First-principles data

Compound; Case; Theory; Remark; Result
amorphous In-Ga oxide (In:Ga = 3:1); "In atom (bonded to 6 O; 2.59 Å from the defect) at interstitial H (charge -1; as a hydroxyl; nearest metals In at 2.6 Å, In at 2.6 Å, In at 3.0 Å, In at 3.0 Å and Ga at 3.2 Å)"; r²SCAN; "not checked against measurements; a learned potential made the glass; it may ionize in a larger cell; metals trap two of the electrons, and in HSE06 such forms are almost never as stable as charge +1; includes a lasting rearrangement of the glass; without the cell's charged background, about 0.2 eV higher per unit of positive charge; with the core hole its sign may differ"; "ΔEB(In 1s, initial state) with respect to the pristine-film In average -0.31 eV; In 1s binding energy shift in the initial-state approximation, relative to the same atom without the defect 0.10 eV"
a-InGaZnO (In:Ga:Zn = 1:3:6); "In atom (bonded to 6 O; to 5 O without the defect; 2.75 Å from the defect) at interstitial H (charge -1; as a hydroxyl; nearest metals Zn at 2.3 Å, Zn at 2.3 Å, Zn at 2.6 Å, Zn at 2.7 Å and In at 2.8 Å)"; r²SCAN; "not checked against measurements; a learned potential made the glass; metals trap two of the electrons, and in HSE06 such forms are almost never as stable as charge +1; without the cell's charged background, about 0.2 eV higher per unit of positive charge; with the core hole its sign may differ"; "ΔEB(In 1s, initial state) with respect to the pristine-film In average -0.63 eV; In 1s binding energy shift in the initial-state approximation, relative to the same atom without the defect -0.59 eV"
indium gallium oxide (amorphous, 1 In per 2 Ga); "In atom (bonded to 6 O; 3.35 Å from the defect) at an O vacancy (charge 0; the missing O was bonded to 1 In and 2 Ga; nearest metals Ga at 1.5 Å, In at 1.5 Å, Ga at 2.5 Å, Ga at 3.3 Å and In at 3.4 Å)"; r²SCAN; "not checked against measurements; a learned potential made the glass; with the core hole its sign may differ"; "ΔEB(In 1s, initial state) with respect to the pristine-film In average -0.19 eV; In 1s binding energy shift in the initial-state approximation, relative to the same atom without the defect -0.15 eV"
indium gallium oxide (amorphous, 1 In per 5 Ga); "In atom (bonded to 5 O; 3.81 Å from the defect) at an O vacancy (charge 0; the missing O was bonded to 2 In and 2 Ga; nearest metals Ga at 1.0 Å, Ga at 2.2 Å, In at 2.2 Å, In at 2.8 Å and Ga at 3.2 Å)"; r²SCAN; "not checked against measurements; a learned potential made the glass; with the core hole its sign may differ"; "ΔEB(In 1s, initial state) with respect to the pristine-film In average -0.45 eV; In 1s binding energy shift in the initial-state approximation, relative to the same atom without the defect 0.14 eV"
indium zinc oxide (amorphous, 5 In per 1 Zn); "In atom (bonded to 7 O; 3.78 Å from the defect) at an O vacancy (charge 0; the missing O was bonded to 3 In and 1 Zn; nearest metals In at 2.1 Å, Zn at 2.1 Å, In at 2.1 Å, In at 2.4 Å and In at 3.8 Å)"; r²SCAN; "not checked against measurements; a learned potential made the glass; it may ionize in a larger cell; with the core hole its sign may differ"; "ΔEB(In 1s, initial state) with respect to the pristine-film In average 0.25 eV; In 1s binding energy shift in the initial-state approximation, relative to the same atom without the defect 0.00 eV"
a-InGaZnO (In:Ga:Zn = 1:2:1); "In atom (neighbours O at 2.03, 2.05, 2.07 and 2.07 Å; nearest metal Zn at 3.27 Å; 2.26 Å from the defect) at an O vacancy (charge +2; the missing O was bonded to 2 In, 1 Ga and 1 Zn; nearest metals Ga at 2.1 Å, In at 2.3 Å, Zn at 2.6 Å, In at 3.1 Å and Zn at 3.3 Å)"; r²SCAN; "not checked against measurements; a learned potential made the glass; without the cell's charged background, about 0.2 eV higher per unit of positive charge; with the core hole its sign may differ"; "ΔEB(In 1s, initial state) with respect to the pristine-film In average 0.53 eV; In 1s binding energy shift in the initial-state approximation, relative to the same atom without the defect 0.53 eV"
a-InGaZnO (In:Ga:Zn = 3:2:1); "In atom (neighbours O at 2.00, 2.03, 2.11 and 2.14 Å; nearest metal In at 3.24 Å; 3.63 Å from the defect) at interstitial H (charge +1; as a hydroxyl; nearest metals Ga at 2.4 Å, Zn at 2.5 Å, Ga at 2.8 Å, Zn at 2.9 Å and Ga at 3.1 Å)"; r²SCAN; "not checked against measurements; a learned potential made the glass; without the cell's charged background, about 0.2 eV higher per unit of positive charge; with the core hole its sign may differ"; "ΔEB(In 1s, initial state) with respect to the pristine-film In average 0.15 eV; In 1s binding energy shift in the initial-state approximation, relative to the same atom without the defect 0.23 eV"
indium gallium oxide (amorphous, 2 In per 1 Ga); "In atom (bonded to 5 O; 3.64 Å from the defect) at an O vacancy (charge +2; the missing O was bonded to 2 In and 1 Ga; nearest metals Ga at 2.1 Å, In at 2.3 Å, In at 2.4 Å, In at 3.4 Å and In at 3.6 Å)"; r²SCAN; "not checked against measurements; a learned potential made the glass; without the cell's charged background, about 0.2 eV higher per unit of positive charge; with the core hole its sign may differ"; "ΔEB(In 1s, initial state) with respect to the pristine-film In average 0.03 eV; In 1s binding energy shift in the initial-state approximation, relative to the same atom without the defect -0.01 eV"
a-InGaZnO (In:Ga:Zn = 3:1:1); "In atom (bonded to 6 O; 3.75 Å from the defect) at interstitial H (charge -1; as H on metal; nearest metals Zn at 1.9 Å, In at 1.9 Å, In at 2.1 Å, In at 3.1 Å and In at 3.2 Å)"; r²SCAN; "not checked against measurements; a learned potential made the glass; usually not the lowest form at this charge; includes a lasting rearrangement of the glass; without the cell's charged background, about 0.2 eV higher per unit of positive charge; with the core hole its sign may differ"; "ΔEB(In 1s, initial state) with respect to the pristine-film In average -0.33 eV; In 1s binding energy shift in the initial-state approximation, relative to the same atom without the defect -0.02 eV"
a-InGaZnO (In:Ga:Zn = 2:3:1); "In atom (bonded to 6 O; 3.67 Å from the defect) at an O vacancy holding two H (charge 0; as two H on metals; the missing O was bonded to 1 In and 2 Ga; nearest metals In at 1.9 Å, Ga at 2.0 Å, Ga at 2.5 Å, Ga at 3.2 Å and Ga at 3.6 Å)"; r²SCAN; "not checked against measurements; a learned potential made the glass; includes a lasting rearrangement of the glass; with the core hole its sign may differ"; "ΔEB(In 1s, initial state) with respect to the pristine-film In average 0.23 eV; In 1s binding energy shift in the initial-state approximation, relative to the same atom without the defect -0.44 eV"
a-InGaZnO (In:Ga:Zn = 1:1:4); "In atom (bonded to 5 O; 2.99 Å from the defect) at an O vacancy (charge 0; the missing O was bonded to 1 In and 2 Zn; nearest metals Zn at 1.6 Å, Zn at 1.7 Å, In at 1.8 Å, Zn at 2.8 Å and In at 3.0 Å)"; r²SCAN; "not checked against measurements; a learned potential made the glass; with the core hole its sign may differ"; "ΔEB(In 1s, initial state) with respect to the pristine-film In average -0.21 eV; In 1s binding energy shift in the initial-state approximation, relative to the same atom without the defect -0.41 eV"
amorphous In-Zn oxide (In:Zn = 1:1); "In atom (bonded to 6 O; 3.60 Å from the defect) at an O vacancy (charge +2; the missing O was bonded to 2 In and 2 Zn; nearest metals In at 2.2 Å, Zn at 2.3 Å, Zn at 2.5 Å, In at 2.7 Å and Zn at 2.9 Å)"; r²SCAN; "not checked against measurements; a learned potential made the glass; includes a lasting rearrangement of the glass; without the cell's charged background, about 0.2 eV higher per unit of positive charge; with the core hole its sign may differ"; "ΔEB(In 1s, initial state) with respect to the pristine-film In average 0.06 eV; In 1s binding energy shift in the initial-state approximation, relative to the same atom without the defect 0.07 eV"
a-InGaZnO (In:Ga:Zn = 1:4:1); "In atom (neighbours O at 2.05, 2.08, 2.13, 2.22, 2.33 and 2.40 Å; nearest metal Ga at 3.06 Å), pristine, quenched model 5"; r²SCAN; "not checked against measurements; a learned potential made the glass"; ΔEB(In 1s, initial state) with respect to the pristine-film In average 0.13 eV
amorphous In-Zn oxide (In:Zn = 1:5); "In atom (bonded to 5 O; 3.86 Å from the defect) at an O vacancy with one H 2.7 Å away (charge -1; as H on metal; the missing O was bonded to 4 Zn; the metals nearest to the vacant site are Zn at 1.6 Å, Zn at 1.7 Å, Zn at 1.7 Å, Zn at 2.8 Å and Zn at 3.1 Å)"; r²SCAN; "not checked against measurements; a learned potential made the glass; metals trap two of the electrons, and in HSE06 such forms are almost never as stable as charge +1; without the cell's charged background, about 0.2 eV higher per unit of positive charge; with the core hole its sign may differ"; "ΔEB(In 1s, initial state) with respect to the pristine-film In average 0.06 eV; In 1s binding energy shift in the initial-state approximation, relative to the same atom without the defect -0.21 eV"
a-InGaZnO (In:Ga:Zn = 5:1:3); "In atom (bonded to 5 O and 1 H; to 6 O without the defect; 2.08 Å from the defect) at an O vacancy holding two H (charge +2; as one H on metal and a hydroxyl; the missing O was bonded to 2 In, 1 Ga and 1 Zn; nearest metals In at 2.2 Å, Zn at 2.2 Å, In at 2.3 Å, Ga at 2.3 Å and In at 3.4 Å)"; r²SCAN; "not checked against measurements; a learned potential made the glass; without the cell's charged background, about 0.2 eV higher per unit of positive charge; with the core hole its sign may differ"; "ΔEB(In 1s, initial state) with respect to the pristine-film In average 0.03 eV; In 1s binding energy shift in the initial-state approximation, relative to the same atom without the defect 0.36 eV"
amorphous In2O3; "In atom (bonded to 6 O; 3.85 Å from the defect) at an O vacancy holding one H (charge +1; as H on metal; the missing O was bonded to 4 In; nearest metals In at 2.2 Å, In at 2.3 Å, In at 2.3 Å, In at 2.6 Å and In at 3.9 Å)"; r²SCAN; "not checked against measurements; a learned potential made the glass; without the cell's charged background, about 0.2 eV higher per unit of positive charge; with the core hole its sign may differ"; "ΔEB(In 1s, initial state) with respect to the pristine-film In average -0.20 eV; In 1s binding energy shift in the initial-state approximation, relative to the same atom without the defect 0.04 eV"